{"formula": "EI fragmentation Cr(CO)5(N2) + e⁻ → [CO]⁺ + Cr(CO)4(N2) + 2e⁻ (gas phase)", "xc": "PBE0-D3(BJ)//ωB97X-D3(BJ)", "thermochemical reaction threshold ΔE(0 K) [eV]": 15.74}
{"formula": "the gas-phase dissociative ionization e⁻ + SbCl2(NHtBu) → SbCl2 + NHtBu⁺ (rearranged) + 2 e⁻", "xc": "ωB97M-V//ωB97X-D3(BJ)", "remark": "not checked against measurements", "thermochemical reaction threshold ΔE(0 K) [eV]": 7.61}
{"formula": "gas-phase dissociative electron attachment e⁻ + Y(OH)(OEt)2 → Y(OH)(OEt)⁻ + OEt", "xc": "r2SCAN-D4//ωB97X-D3(BJ)", "remark": "not checked against measurements; a structure keeps a stray imaginary mode", "thermochemical reaction threshold ΔE(0 K) [eV]": 3.88}
{"formula": "gas-phase ion-pair formation e⁻ + GaMe3(NCMe) → GaMe2(NCMe)⁺ + CH3⁻ + e⁻", "case": "NCMe: acetonitrile", "xc": "CCSD(T)//ωB97X-D3(BJ)", "remark": "not checked against measurements", "thermochemical reaction threshold ΔE(0 K) [eV]": 7.98}